[r²SCAN+D3(BJ)] tetragonal CdGa2O4 (P-42m), substitutional Ge impurity at the Ga site (Ge(Ga)), 1 out of 8 (remark: doubtful): substitution energy = 1.33 eV